First-principles data

[r²SCAN + SOC + Boltzmann transport with a constant mean free path] Sn5Li13 [P-3m1], relaxed using the r2SCAN functional (remark: the same calculation in r2SCAN missed its lab check; so anisotropic that a polycrystal's value can lie far from the mean): ordinary low-field Hall coefficient R_H for B ∥ a at 295 K (negative for electrons) = 4.80 ×10⁻¹⁰ m³/C, low-field ordinary R_H (295 K, H ∥ c) = 2.65 ×10⁻¹⁰ m³/C, direction-averaged ordinary low-field Hall coefficient R_H at 295 K (negative for electrons) = 4.09 ×10⁻¹⁰ m³/C
[LAK on r²SCAN geometries] amorphous oxide with a metal composition of In:Ga:Zn = 2:3:1, In atom (neighbours O at 2.10, 2.16, 2.20 and 2.32 Å; nearest metal Ga at 3.02 Å; 2.14 Å from the defect) with the most spin in its sphere at an O vacancy (charge +1; the missing O was bonded to 1 In, 1 Ga and 1 Zn; nearest metals Ga at 1.7 Å, Zn at 2.0 Å, In at 2.1 Å, In at 3.2 Å and Zn at 3.5 Å) (remark: not checked against measurements; a learned potential made the glass; the isotropic part lacks core polarization; this form is never the stable one in HSE06): ¹¹⁵In hyperfine tensor average (A_xx + A_yy + A_zz)/3 = 5589 MHz, ¹¹⁵In hyperfine interaction along the principal axis of weakest coupling = 5482 MHz, principal value of A(¹¹⁵In) with the second-largest magnitude = 5483 MHz, principal ¹¹⁵In hyperfine coupling constant of greatest magnitude = 5801 MHz